DFT results

| crystal | space group | system | method | remark | result |
|---|---|---|---|---|---|
| W4VTiN6 | Pm | O incorporated on the N sublattice (O_N) (site 4 of 6), site fraction 1/12 | PBEsol+DMFT | - | largest lasting moment of a d shell in the paramagnet 0.229 μB; largest instantaneous moment of a d shell 1.749 μB |
| Sc6TeO12 | R-3 | (11-20) surface, 9.2 Å film | HSE06 | - | ionization energy 6.21 eV |
| MgCa2S3 | Immm | (0 1 0)-oriented surface, 13.8 Å thick | PBEsol | - | ionization energy 4.98 eV |
| Sn3Se2S4 | P-1 | 2D slab, 1-layer slab | rev-vdW-DF2 | - | energy of formation -0.38 eV/atom |
| Zr8C3N2 | C2/m | - | PET-OMat-S (machine-learned potential) | without LO-TO splitting | top optical phonon 607 cm-1 |
| Pt4Rb2Se3S3 | P1 | - | HSE06 | - | energy of formation -0.83 eV/atom |
| NiHf2Si2 | P4/mbm | - | HSE06 | - | volume 15.6 Å³/atom |
| ZnAu2Mg4 | R-3m | neutral missing Mg atom (v_Mg) (13-fold site), 28-atom supercell, referenced to the pure elements | PBEsol | - | defect formation energy 1.26 eV |
| TcCs2Br6 | Fm-3m | (1 1 0)-oriented surface, 11.1 Å thick | PBEsol | - | density of states within about 0.2 eV of the Fermi level 1.496 states/eV per atom |
| Cu3Co3Ta2 | Cm | (0 1 0)-oriented surface, 5.4 Å thick | PBEsol | - | surface energy 2.86 J/m2 |
| Zn3YCa2 | - | (110)-oriented film, approx. thickness 8 Å, Ba instead of the outermost Ca | PBEsol | doubtful | density of states within about 0.2 eV of the Fermi level 0.845 states/eV per atom |
| Al4ZnMgO8 | Amm2 | - | LDA | doubtful: it includes the strain energy of another functional's geometry | energy of mixing from MgAl2O4 and ZnAl2O4 in the Cmcm structure -0.265 meV/atom |
| ZnY6Te2 | P-62m | - | PBEsol | - | density of states within about 0.4 eV of the Fermi level 1.221 states/eV per atom |
| Al3In2Sb5 | Imm2 | - | HSE06 | - | calculated smallest direct gap 1.303 eV |
| Mo2WNb | F-43m | (1 1 0)-oriented surface, 6.7 Å thick | r²SCAN | - | surface energy 3.16 J/m2 |
| Sc5PS4 | Immm | (0 0 1)-oriented surface, 9.1 Å thick | optB88-vdW | - | density of states within about 0.2 eV of the Fermi level 0.708 states/eV per atom |